- reaction Al(N(CH3)2)2* → Al(N(CH3)2)* + N(CH3)2* on Al-terminated θ-CuAl2(001): harmonic transition-state theory on optB88-vdW//rev-vdW-DF2 (remark: the same calculation in rev-vdW-DF2 missed its lab check on barriers; the surface itself rearranges) base-10 logarithm of the forward reaction rate constant in s⁻¹ at 200 °C 5.3, base-10 logarithm of the forward reaction rate constant in s⁻¹ at 300 °C 6.7, base-10 logarithm of the forward reaction rate constant in s⁻¹ at 400 °C 7.7, base-10 logarithm of the per-site reverse rate constant in s⁻¹ at 300 °C and unit coverages 9.5
- cyclo[CH(SiI3)CHCHCHCH]* ⟶ cyclo[CH(SiI2)CHCHCHCH]* + I* on NbSi2(10-12) with Si termination: harmonic transition-state theory on rev-vdW-DF2 (remark: this method missed its lab check on barriers; the surface itself rearranges; the barrier may be too low, as DFT didn't follow the whole path) base-10 logarithm of the forward reaction rate constant in s⁻¹ at 200 °C 7.2, base-10 logarithm of the forward reaction rate constant in s⁻¹ at 300 °C 8.2, base-10 logarithm of the forward reaction rate constant in s⁻¹ at 400 °C 9.0, log10 of the reaction probability per incident gas molecule at 300 °C 0.0
- cleavage of iodine from surface-bound WOI4, with WOI3 and I both staying adsorbed, on tetragonal WSi2(112) terminated by silicon: harmonic transition-state theory on optB88-vdW//rev-vdW-DF2 (remark: the same calculation in rev-vdW-DF2 missed its lab check on barriers; the surface itself rearranges) base-10 logarithm of the forward reaction rate constant in s⁻¹ at 200 °C 11.0, base-10 logarithm of the forward reaction rate constant in s⁻¹ at 300 °C 11.2, base-10 logarithm of the forward reaction rate constant in s⁻¹ at 400 °C 11.4, base-10 logarithm of the per-site reverse rate constant in s⁻¹ at 300 °C and unit coverages 2.6, log10 of the reaction probability per incident gas molecule at 300 °C 0.0
- CHCHCHCHCHC(a) → CCHCHCHCHC(a) + H(a) on the Rh(111) facet: harmonic transition-state theory on rev-vdW-DF2 (remark: this method missed its lab check on barriers) base-10 logarithm of the forward reaction rate constant in s⁻¹ at 200 °C 10.3, base-10 logarithm of the forward reaction rate constant in s⁻¹ at 300 °C 10.8, base-10 logarithm of the forward reaction rate constant in s⁻¹ at 400 °C 11.2, base-10 logarithm of the per-site reverse rate constant in s⁻¹ at 300 °C and unit coverages 8.3
- CH3CHC(a) → CH2CHC(a) + H(a) on the Co(0001) facet: harmonic transition-state theory on rev-vdW-DF2 (remark: this method missed its lab check on barriers) base-10 logarithm of the forward reaction rate constant in s⁻¹ at 200 °C 5.1, base-10 logarithm of the forward reaction rate constant in s⁻¹ at 300 °C 6.4, base-10 logarithm of the forward reaction rate constant in s⁻¹ at 400 °C 7.4, base-10 logarithm of the per-site reverse rate constant in s⁻¹ at 300 °C and unit coverages 5.7
- elementary step CH3CH2CH2CH* → CH3CH2CH2C* + H* over the silicon-terminated (021) facet of C49-phase TiSi2 (axis convention a < c < b): harmonic transition-state theory on rev-vdW-DF2 (remark: this method missed its lab check on barriers) base-10 logarithm of the forward reaction rate constant in s⁻¹ at 200 °C 7.4, base-10 logarithm of the forward reaction rate constant in s⁻¹ at 300 °C 8.3, base-10 logarithm of the forward reaction rate constant in s⁻¹ at 400 °C 9.1, base-10 logarithm of the per-site reverse rate constant in s⁻¹ at 300 °C and unit coverages 4.5
- the reaction Al(CH3)3Cl* + Ti(CH3)Cl2* → Ti(CH3)2Cl2* + Al(CH3)2Cl* on Al-terminated γ-TiAl(110): harmonic transition-state theory on rev-vdW-DF2 (remark: this method missed its lab check on barriers; the saddle is only one stage's, and another may be higher; DFT didn't follow the whole path) log10 of the forward rate constant in s⁻¹ at 200 °C, per site at unit coverages 10.3, log10 of the forward rate constant in s⁻¹ at 300 °C, per site at unit coverages 10.7, log10 of the forward rate constant in s⁻¹ at 400 °C, per site at unit coverages 10.9, base-10 logarithm of the per-site reverse rate constant in s⁻¹ at 300 °C and unit coverages 4.4
- dissociation step *CH2N(CH2)CH2C(CH2)O → *CH2C(CH2)O + *CH2NCH2 on the (111) facet of Cu: harmonic transition-state theory on RPBE//rev-vdW-DF2 base-10 logarithm of the forward reaction rate constant in s⁻¹ at 200 °C 3.3, base-10 logarithm of the forward reaction rate constant in s⁻¹ at 300 °C 5.1, base-10 logarithm of the forward reaction rate constant in s⁻¹ at 400 °C 6.3, base-10 logarithm of the per-site reverse rate constant in s⁻¹ at 300 °C and unit coverages 4.7
- dissociation of adsorbed Mo(C6H6) into adsorbed Mo and adsorbed C6H6 on the Mo(110) surface at an initial oxygen coverage of 10.7 atoms/nm², in-plane cell area 1.12 nm²: harmonic transition-state theory on RPBE//rev-vdW-DF2 (remark: the layer has a lower arrangement that the search missed; only an estimate, as no saddle converged) base-10 logarithm of the forward reaction rate constant in s⁻¹ at 200 °C -8.7, base-10 logarithm of the forward reaction rate constant in s⁻¹ at 300 °C -4.8, base-10 logarithm of the forward reaction rate constant in s⁻¹ at 400 °C -2.1
- the reaction CHCHCHCHCHO* → CHCHCHCCHO* + H* on Ir(111): harmonic transition-state theory on optB88-vdW//rev-vdW-DF2 (remark: the same calculation in rev-vdW-DF2 missed its lab check on barriers) base-10 logarithm of the forward reaction rate constant in s⁻¹ at 200 °C 8.1, base-10 logarithm of the forward reaction rate constant in s⁻¹ at 300 °C 9.1, base-10 logarithm of the forward reaction rate constant in s⁻¹ at 400 °C 9.8, base-10 logarithm of the per-site reverse rate constant in s⁻¹ at 300 °C and unit coverages 5.7
- the reaction CH3C(CH2)CH2* → CH3C(CH)CH2* + H* on Al/Rh-terminated RhAl(110): harmonic transition-state theory on rev-vdW-DF2 (remark: this method missed its lab check on barriers) base-10 logarithm of the forward reaction rate constant in s⁻¹ at 200 °C 5.4, base-10 logarithm of the forward reaction rate constant in s⁻¹ at 300 °C 6.7, base-10 logarithm of the forward reaction rate constant in s⁻¹ at 400 °C 7.7, base-10 logarithm of the per-site reverse rate constant in s⁻¹ at 300 °C and unit coverages 8.4
- reaction HCl* → Cl* + H* on Si-terminated CoSi2(111) precovered with 2.0 Co(Cp) per nm², in-plane cell area 1.49 nm²: harmonic transition-state theory on optB88-vdW//rev-vdW-DF2 (remark: the same calculation in rev-vdW-DF2 missed its lab check on clean surfaces' barriers; the barrier may be too low, as DFT didn't follow the whole path) base-10 logarithm of the forward reaction rate constant in s⁻¹ at 200 °C 13.0, base-10 logarithm of the forward reaction rate constant in s⁻¹ at 300 °C 13.1, base-10 logarithm of the forward reaction rate constant in s⁻¹ at 400 °C 13.1, base-10 logarithm of the per-site reverse rate constant in s⁻¹ at 300 °C and unit coverages 4.8
- CH2CCCCH2* → CH2CC* + CH2C* on the Sc/Si-terminated ScSi(010) surface (lattice parameters c < a < b): harmonic transition-state theory on r²SCAN+rVV10//rev-vdW-DF2 (remark: the same calculation in rev-vdW-DF2 missed its lab check on barriers) base-10 logarithm of the forward reaction rate constant in s⁻¹ at 200 °C -1.4, base-10 logarithm of the forward reaction rate constant in s⁻¹ at 300 °C 1.1, base-10 logarithm of the forward reaction rate constant in s⁻¹ at 400 °C 2.9, base-10 logarithm of the per-site reverse rate constant in s⁻¹ at 300 °C and unit coverages 2.8, log10 of the reaction probability per incident gas molecule at 300 °C 0.0
- CHC loss from cyclo[C(CCH)CCHCHCHCH]* on Ru(10-15) to give cyclo[CCCHCHCHCH]* and CHC*: harmonic transition-state theory on optB88-vdW//rev-vdW-DF2 (remark: the same calculation in rev-vdW-DF2 missed its lab check on barriers) base-10 logarithm of the forward reaction rate constant in s⁻¹ at 200 °C -0.5, base-10 logarithm of the forward reaction rate constant in s⁻¹ at 300 °C 1.9, base-10 logarithm of the forward reaction rate constant in s⁻¹ at 400 °C 3.6, base-10 logarithm of the per-site reverse rate constant in s⁻¹ at 300 °C and unit coverages 0.5
- the reaction CHNH* → HCN* + H* on Si-terminated ZrSi2(021) (axes c < a < b): harmonic transition-state theory on RPBE//rev-vdW-DF2 base-10 logarithm of the forward reaction rate constant in s⁻¹ at 200 °C 0.9, base-10 logarithm of the forward reaction rate constant in s⁻¹ at 300 °C 3.0, base-10 logarithm of the forward reaction rate constant in s⁻¹ at 400 °C 4.4, base-10 logarithm of the per-site reverse rate constant in s⁻¹ at 300 °C and unit coverages 3.7
- Ta(CH3)2* → Ta(CH3)* + CH3* on Si-terminated TaSi2(10-12): harmonic transition-state theory on RPBE//rev-vdW-DF2 base-10 logarithm of the forward reaction rate constant in s⁻¹ at 200 °C 11.0, base-10 logarithm of the forward reaction rate constant in s⁻¹ at 300 °C 11.3, base-10 logarithm of the forward reaction rate constant in s⁻¹ at 400 °C 11.5, base-10 logarithm of the per-site reverse rate constant in s⁻¹ at 300 °C and unit coverages 6.4
- BHOH(a) → BOH(a) + H(a) on the W(110) facet: harmonic transition-state theory on rev-vdW-DF2 (remark: this method missed its lab check on barriers) base-10 logarithm of the forward reaction rate constant in s⁻¹ at 200 °C 12.1, base-10 logarithm of the forward reaction rate constant in s⁻¹ at 300 °C 12.3, base-10 logarithm of the forward reaction rate constant in s⁻¹ at 400 °C 12.5, base-10 logarithm of the per-site reverse rate constant in s⁻¹ at 300 °C and unit coverages 9.7
- the reaction C2H4* → 2 CH2* on Pt(111): harmonic transition-state theory on r²SCAN+rVV10//rev-vdW-DF2 (remark: the same calculation in rev-vdW-DF2 missed its lab check on barriers) base-10 logarithm of the forward reaction rate constant in s⁻¹ at 200 °C -7.4, base-10 logarithm of the forward reaction rate constant in s⁻¹ at 300 °C -3.8, base-10 logarithm of the forward reaction rate constant in s⁻¹ at 400 °C -1.3, base-10 logarithm of the per-site reverse rate constant in s⁻¹ at 300 °C and unit coverages 0.1, log10 of the reaction probability per incident gas molecule at 300 °C -5.8
- reaction SiClOC(CH3)(CHC(CH3)(O))* → acac* + SiCl* on Ni/Si-terminated NiSi(010) (axes b < a < c), acac: acetylacetonate: harmonic transition-state theory on RPBE//rev-vdW-DF2 base-10 logarithm of the forward reaction rate constant in s⁻¹ at 200 °C 10.9, base-10 logarithm of the forward reaction rate constant in s⁻¹ at 300 °C 11.4, base-10 logarithm of the forward reaction rate constant in s⁻¹ at 400 °C 11.7, base-10 logarithm of the per-site reverse rate constant in s⁻¹ at 300 °C and unit coverages 6.8
- conversion of Ta(CH3O)3(NH3)* to Ta(CH3OH)(CH3O)2(NH2)* on N-terminated ε-TaN(10-11): harmonic transition-state theory on optB88-vdW//rev-vdW-DF2 (remark: the same calculation in rev-vdW-DF2 missed its lab check on barriers; the barrier may be too low, as DFT didn't follow the whole path) base-10 logarithm of the forward reaction rate constant in s⁻¹ at 200 °C 0.9, base-10 logarithm of the forward reaction rate constant in s⁻¹ at 300 °C 3.2, base-10 logarithm of the forward reaction rate constant in s⁻¹ at 400 °C 4.8, log10 of the reverse rate constant in s⁻¹ at 300 °C 7.9
- CH3C(C)CH(a) → CH3C(C)C(a) + H(a) on the Ni(111) facet: harmonic transition-state theory on RPBE//rev-vdW-DF2 base-10 logarithm of the forward reaction rate constant in s⁻¹ at 200 °C 5.3, base-10 logarithm of the forward reaction rate constant in s⁻¹ at 300 °C 6.7, base-10 logarithm of the forward reaction rate constant in s⁻¹ at 400 °C 7.7, base-10 logarithm of the per-site reverse rate constant in s⁻¹ at 300 °C and unit coverages 7.5
- formation of MoO(NH)* and H2O* from MoO(H2O)(NH)* on the Mo/N-terminated (001) facet of β-phase Mo2N: harmonic transition-state theory on optB88-vdW//rev-vdW-DF2 (remark: the same calculation in rev-vdW-DF2 missed its lab check on barriers) base-10 logarithm of the forward reaction rate constant in s⁻¹ at 200 °C 7.9, base-10 logarithm of the forward reaction rate constant in s⁻¹ at 300 °C 8.9, base-10 logarithm of the forward reaction rate constant in s⁻¹ at 400 °C 9.6, base-10 logarithm of the per-site reverse rate constant in s⁻¹ at 300 °C and unit coverages 8.0
- the reaction CH2NC(CH3)NCH* → CH2NC(CH3)NC* + H* on Ni-terminated δ-Ni2Si(100) (axes b < a < c): harmonic transition-state theory on rev-vdW-DF2 (remark: this method missed its lab check on barriers) base-10 logarithm of the forward reaction rate constant in s⁻¹ at 200 °C 7.8, base-10 logarithm of the forward reaction rate constant in s⁻¹ at 300 °C 8.8, base-10 logarithm of the forward reaction rate constant in s⁻¹ at 400 °C 9.5, base-10 logarithm of the per-site reverse rate constant in s⁻¹ at 300 °C and unit coverages 9.3
- cyclo[CH2CH2CH2CH2CH]* ⟶ cyclo[CH2CH2CH2CHCH]* + H* on NiSi2(111) with Si termination: harmonic transition-state theory on RPBE//rev-vdW-DF2 base-10 logarithm of the forward reaction rate constant in s⁻¹ at 200 °C -1.3, base-10 logarithm of the forward reaction rate constant in s⁻¹ at 300 °C 1.2, base-10 logarithm of the forward reaction rate constant in s⁻¹ at 400 °C 3.0, base-10 logarithm of the per-site reverse rate constant in s⁻¹ at 300 °C and unit coverages 5.4
- loss of one H atom from adsorbed AlH(CH2CHCH2) to the Al/Ir-terminated IrAl(110) surface, leaving Al(CH2CHCH2)* and H*: harmonic transition-state theory on optB88-vdW//rev-vdW-DF2 (remark: the same calculation in rev-vdW-DF2 missed its lab check on barriers) base-10 logarithm of the forward reaction rate constant in s⁻¹ at 200 °C 11.5, base-10 logarithm of the forward reaction rate constant in s⁻¹ at 300 °C 11.7, base-10 logarithm of the forward reaction rate constant in s⁻¹ at 400 °C 11.9, base-10 logarithm of the per-site reverse rate constant in s⁻¹ at 300 °C and unit coverages 9.8
- reaction Rh(Me-amd)(CO)* → Rh(Me-amd)* + CO* on Si-terminated MnP-type RhSi(011) (axes b < a < c), Me-amd: N,N'-dimethylacetamidinate: harmonic transition-state theory on optB88-vdW//rev-vdW-DF2 (remark: the same calculation in rev-vdW-DF2 missed its lab check on barriers) base-10 logarithm of the forward reaction rate constant in s⁻¹ at 200 °C 0.1, base-10 logarithm of the forward reaction rate constant in s⁻¹ at 300 °C 2.3, base-10 logarithm of the forward reaction rate constant in s⁻¹ at 400 °C 3.8, base-10 logarithm of the per-site reverse rate constant in s⁻¹ at 300 °C and unit coverages 7.4
- Ru(CH3)Cl3* → RuCl3* + CH3* on Al-terminated RuAl(100): harmonic transition-state theory on RPBE//rev-vdW-DF2 (remark: further bonds break past the saddle) base-10 logarithm of the forward reaction rate constant in s⁻¹ at 200 °C 1.0, base-10 logarithm of the forward reaction rate constant in s⁻¹ at 300 °C 3.0, base-10 logarithm of the forward reaction rate constant in s⁻¹ at 400 °C 4.4
- reaction SiI2CH2CHCH2(a) → SiICH2CHCH2(a) + I(a) on PtSi(011), Si termination, b < a < c axis convention: harmonic transition-state theory on RPBE//rev-vdW-DF2 base-10 logarithm of the forward reaction rate constant in s⁻¹ at 200 °C 11.2, base-10 logarithm of the forward reaction rate constant in s⁻¹ at 300 °C 11.4, base-10 logarithm of the forward reaction rate constant in s⁻¹ at 400 °C 11.6, base-10 logarithm of the per-site reverse rate constant in s⁻¹ at 300 °C and unit coverages 7.2
- loss of one H atom from adsorbed CH2NH to the Si/Ti-terminated Ti5Si3(0001) surface, leaving CHNH* and H*: harmonic transition-state theory on r²SCAN+rVV10//rev-vdW-DF2 (remark: the same calculation in rev-vdW-DF2 missed its lab check on barriers; run without spin, with rev-vdW-DF2's change with spin added; the program warned about an electronic state) base-10 logarithm of the forward reaction rate constant in s⁻¹ at 200 °C 8.6, base-10 logarithm of the forward reaction rate constant in s⁻¹ at 300 °C 9.4, base-10 logarithm of the forward reaction rate constant in s⁻¹ at 400 °C 10.0, base-10 logarithm of the per-site reverse rate constant in s⁻¹ at 300 °C and unit coverages -5.3, log10 of the reaction probability per incident gas molecule at 300 °C 0.0
- reaction Al(N(CH3)2)2(dmap)* → Al(N(CH3)2)2* + dmap* on Al/Ni-terminated NiAl(110), dmap: 1-dimethylamino-2-propoxide: harmonic transition-state theory on optB88-vdW//rev-vdW-DF2 (remark: the same calculation in rev-vdW-DF2 missed its lab check on barriers) base-10 logarithm of the forward reaction rate constant in s⁻¹ at 200 °C 1.2, base-10 logarithm of the forward reaction rate constant in s⁻¹ at 300 °C 3.5, base-10 logarithm of the forward reaction rate constant in s⁻¹ at 400 °C 5.0, base-10 logarithm of the per-site reverse rate constant in s⁻¹ at 300 °C and unit coverages 7.0, log10 of the reaction probability per incident gas molecule at 300 °C 0.0
- reaction CH3N(a) → CH2N(a) + H(a) on IrSi(011), Si termination, b < a < c axis convention: harmonic transition-state theory on optB88-vdW//rev-vdW-DF2 (remark: the same calculation in rev-vdW-DF2 missed its lab check on barriers) base-10 logarithm of the forward reaction rate constant in s⁻¹ at 200 °C 8.5, base-10 logarithm of the forward reaction rate constant in s⁻¹ at 300 °C 9.2, base-10 logarithm of the forward reaction rate constant in s⁻¹ at 400 °C 9.7, base-10 logarithm of the per-site reverse rate constant in s⁻¹ at 300 °C and unit coverages 6.2
- the reaction AlH(CH3)2F* → Al(CH3)2F* + H* on Al-terminated Al3Ti(110): harmonic transition-state theory on r²SCAN+rVV10//rev-vdW-DF2 (remark: the same calculation in rev-vdW-DF2 missed its lab check on barriers) base-10 logarithm of the forward reaction rate constant in s⁻¹ at 200 °C 12.7, base-10 logarithm of the forward reaction rate constant in s⁻¹ at 300 °C 12.6, base-10 logarithm of the forward reaction rate constant in s⁻¹ at 400 °C 12.5, base-10 logarithm of the per-site reverse rate constant in s⁻¹ at 300 °C and unit coverages 11.7